{"formula": "InN", "sg": "P63mc, No. 186", "case": "c-type threading dislocation, Burgers vector [0001], line along [0001], lowest core structure found, dipole array with cores 20 Å apart", "xc": "DFT (r2SCAN)", "remark": "not checked against measurements", "prelogarithmic energy factor [eV/Å]": 0.824, "dislocation excess volume per unit length [Å³/Å]": -0.5}